Computed values

BaF2 in P6_3/mmc, No. 194
functional: RPA@r2SCAN
total energy relative to the CaF₂-type structure: 97.28 meV atom⁻¹

Ni2In-type CaF2 in P63/mmc
functional: DFT-PBEsol
total energy relative to the CaF₂-type structure: 194.3 meV atom⁻¹